DFT results

* Mn2AsPO6, sheet: HSE03 (remark: not the ground state; doubtful) E$_{vac}$ − E$_{CBM}$ 2.9 eV
* KLiSe (P4/nmm), uniaxially strained by +1.6% along [100], zero transverse strain: PBE+D4 calculated smallest direct gap 2.595 eV
* α-Li$_3$N: PBEsol (remark: doubtful) ⟨ε$_∞$⟩ 5.931, long-wavelength refractive index n$_∞$ averaged over polarisation directions 2.435; vs experiment: refractive index 2.12 (at 589 nm, only one index listed)
* ThZn$_4$C$_4$ (I4/m): PET-OMat-S (machine-learned potential) (remark: doubtful: the cell is unstable against strain in DFT) second-order elastic constant C$_{11}$ 173.8 GPa, second-order elastic constant C$_{12}$ 113.7 GPa, second-order elastic constant C$_{13}$ 73.12 GPa, second-order elastic constant C$_{33}$ 269.2 GPa, second-order elastic constant C$_{44}$ 25.56 GPa
* Cs$_3$Rb$_2$Br$_2$I$_3$ (I4/mmm), uniaxial [001] strain of +0.8%: PBEsol average strain perpendicular to the loading direction -0.073 %
* Ta$_4$Co$_7$Cu (C2/m), +0.5% (100) biaxial strain: AM05 average volume per atom 12 Å^3/atom
* CoNiSi4 (R-3m), +2% biaxial strain in the (0001) plane: GFN1-xTB (tight binding) E$_{strain}$ 6.934 meV per atom, ⟨σ$_∥$⟩ (tension positive) 3.691 GPa
* NbSiC$_2$ (P3m1): PET-OMat-S (machine-learned potential) softest optical mode frequency at q = 0 (negative if unstable) 65.34 cm⁻¹
* ordered Sn$_{0.5}$Si$_{0.5}$C (P6$_3$mc), -0.8% (0001) biaxial strain: GW (G₀W₀@PBE) calculated VBM–CBM gap 1.6 eV
* ScNbC$_2$ (R$\bar{3}$m), (0001) biaxial strain, ε$_∥$ = +1%, ε$_⊥$ = 0: PBE ⟨d$_{NN}$⟩ 2.269 Å, shortest C–neighbor distance in the first coordination shell 2.247 Å, d$_{max}$ from C to its first coordination shell 2.336 Å
* TiGeSi$_2$O$_8$ (P3m1): r²SCAN average volume per atom 20 Å^3/atom
* rutile-type ZrO$_2$: PBEsol (remark: doubtful: it includes the strain energy of another functional's geometry) total-energy difference E − E_P21/c 75.31 meV per atom